[GGA-PBEsol] B1 Br1 N2 Sr2 (space group R-3m), point defect V_N×, pure-element reservoirs, 24-atom supercell: formation energy E_f = 4.07 eV
[GGA-PBE] O2 Si1 (space group Pna2₁), point defect Oᵢ×, 24-atom host supercell, O-rich regime: formation energy E_f = 1.89 eV
[GGA-PBEsol] Ga2 In1 O6 Sc1 (space group R3), point defect Ga_In×, pure-element reservoirs, 40-atom supercell: formation energy E_f = -0.48 eV
[LDA] Ti2AlCu (space group P4/mmm), neutral Ti-on-Cu antisite, 32-atom cell, from the pure elements (remark: doubtful: it includes the strain energy of another functional's geometry): formation energy E_f = 0.74 eV
[r2SCAN+rVV10] laitakarite (Bi₄Se₃) (space group R-3m), point defect V_Se× (6-fold site), 28-atom host supercell, Se-rich regime (remark: doubtful: it includes the strain energy of another functional's geometry): formation energy E_f = 2.29 eV
[r²SCAN] Bi2 Fe1 La1 O6 (space group R3), point defect V_O× (4-fold site), pure-element reservoirs, 30-atom supercell (remark: doubtful: it includes the strain energy of another functional's geometry): formation energy E_f = 3.84 eV
[GGA-PBEsol] Ni1 Ru1 (space group R-3m), point defect Bᵢ×, 32-atom host supercell, Ni-rich regime: formation energy E_f = -0.32 eV
[PET-MAD-S 1.6 (machine-learned potential)] Ga3 P1 Sb2 (space group P3m1), point defect V_P×, pure-element reservoirs, 24-atom supercell: formation energy E_f = 2.63 eV
[PET-MAD-S 1.6 (machine-learned potential)] C15 ZrMo₂ (space group Fd-3m), point defect V_Zr×, 24-atom host supercell, Zr-rich regime: formation energy E_f = 4.28 eV
[rev-vdW-DF2] Bi1 Ge2 S5 Sb1 (space group R3m), point defect Liᵢ×, pure-element reservoirs, 36-atom supercell: formation energy E_f = -1.88 eV
[LAK] stannite Cu2HgSnSe4 (space group I-42m), neutral Se-on-Sn antisite, 32-atom cell, from the pure elements (remark: doubtful: it includes the strain energy of another functional's geometry): formation energy E_f = 2.50 eV
[GGA-PBE] thortveitite-type In₂Ge₂O₇ (space group C2/m), point defect Geᵢ×, pure-element reservoirs, 33-atom supercell: formation energy E_f = 2.87 eV
[GGA-PBE] tausonite (SrTiO₃), point defect V_Sr×, pure-element reservoirs, 40-atom supercell: formation energy E_f = 8.32 eV
[GGA-PBEsol] Al2 As1 Ga2 P1 Sb2 (space group Pm), point defect V_Sb× (site 2 of 2), pure-element reservoirs, 32-atom supercell (remark: doubtful: it includes the strain energy of another functional's geometry): formation energy E_f = 2.29 eV
[GGA-PBE] Al2 Ga1 In1 N4 (space group Pmm2), point defect V_Ga×, pure-element reservoirs, 32-atom supercell (remark: doubtful: it includes the strain energy of another functional's geometry): formation energy E_f = 6.92 eV
[GGA-PBE] ZrWCS (space group P-6m2), neutral O interstitial, 32-atom cell, from the pure elements (remark: doubtful: it includes the strain energy of another functional's geometry): formation energy E_f = -0.36 eV
[GGA-PBE] Ge2 Si1 Sn1 (space group R3m), point defect V_Sn×, pure-element reservoirs, 28-atom supercell: formation energy E_f = 1.77 eV
[GGA-PBE] Ge7 Si1 (space group Cmm2), point defect Hᵢ×, -1% biaxial (110) strain, 32-atom supercell, Si-rich conditions (remark: doubtful: it includes the strain energy of another functional's geometry): formation energy E_f = 1.71 eV
[PBE+D3(BJ)] NbWS4 (space group P-6m2), neutral W-on-Nb antisite, 24-atom cell, from the pure elements: formation energy E_f = 0.55 eV
[MACE-MPA-0 (machine-learned potential)] Mo1 Si4 W1 (space group P4/mmm), point defect Si_Mo×, pure-element reservoirs, 24-atom supercell: formation energy E_f = 4.85 eV
[r²SCAN] Fe1 O3 Sc1 (space group R32), point defect V_O× (next to 2 Fe and 2 Sc), pure-element reservoirs, 40-atom supercell (remark: doubtful: it includes the strain energy of another functional's geometry): formation energy E_f = 5.08 eV
[LDA] Ge2SiC (space group P3m1), neutral C interstitial, 36-atom cell, from the pure elements (remark: doubtful: it includes the strain energy of another functional's geometry): formation energy E_f = 2.25 eV
[GGA-PBE] Co2 Ge1 Si1 (space group P2₁), point defect V_Co× (next to 6 Co, 3 Ge and 4 Si), pure-element reservoirs, 32-atom supercell (remark: doubtful: it includes the strain energy of another functional's geometry): formation energy E_f = 0.91 eV
[LDA] willemite-II Si₃N₄, point defect V_N×, 28-atom host supercell, Si-rich regime (remark: doubtful: it includes the strain energy of another functional's geometry): formation energy E_f = 3.53 eV